DFT results

PET-OMat-S (machine-learned potential) predicts that CrAu7 (space group P4/mmm) (remark: without LO-TO splitting) has a highest optical phonon frequency at Γ of 175 cm^-1.
r2SCAN meta-GGA predicts that Sr2CdGeN (space group P21/m) (-2% biaxial strain in the (001) plane) has a DOS within ~0.2 eV of E_F of 0.419 states/eV per atom and a half-trace of the in-plane stress tensor (compression negative) of -2.167 GPa.
MACE-MPA-0 (machine-learned potential) gives Tl2IrBr5 (space group P4/mmm) an E_f of -0.68 eV per atom.
r2SCAN meta-GGA predicts that NiTi (space group P31m, trigonal) (-1% uniaxial strain along [0001]) has a spin polarisation of the electronic states near the Fermi level of 22.19 % and a maximum local spin moment of 0.375 Bohr magnetons.
MACE-MPA-0 (machine-learned potential) gives NiCu8In5 (space group Amm2, orthorhombic) (remark: without LO-TO splitting) a highest optical phonon frequency at Γ of 189 cm^-1.
BEEF-vdW gives Fe4CoSn2 (space group R-3m) a total magnetic moment per atom of 1.42 μ_B/atom.
DFT (PBEsol) gives VTaS4 (space group P2/c) (remark: without LO-TO splitting) a highest optical phonon frequency at Γ of 434 cm^-1.
evGW0@r2SCAN gives Li7TaO6 (space group R3, rhombohedral) a calculated energy band gap of 7.37 eV.